Within PBEsol on HSE06 geometries, the Ti-O pair (Ti_{In}–Oᵢ) in bixbyite diindium trioxide [Ia3̄, no. 206] (charge +2, spin 1/2, on the In site with 6 O at a mean 2.19 Å, about C1 symmetry, nucleus: In with 6 O at 2.10 to 2.31 Å, 4.52 Å from the atom with the most spin) is found to have a ¹¹⁵In nuclear quadrupole coupling constant of 194 MHz and a Voronoi spin population of the atom of -0.001 electrons.